WTaTe$_{4}$ (P-6m2, No. 187) / rev-vdW-DF2 / cell parameter a: 3.604 angstrom / c-axis lattice parameter: 13.96 angstrom / mass per unit volume: 9.251 g cm⁻³ / avg. NN distance r$_{NN}$: 2.770 angstrom
NbTa$_{2}$TiC$_{4}$ (R3m, No. 160), biaxially strained by +1% in the (0001) plane / GGA-PBEsol / cell parameter a: 3.153 angstrom / c-axis lattice parameter: 30.31 angstrom / mass per unit volume: 10.51 g cm⁻³ / avg. NN distance r$_{NN}$: 2.208 angstrom / smallest first-neighbour distance of niobium: 2.219 angstrom / largest Nb–ligand distance in the first coordination shell: 2.236 angstrom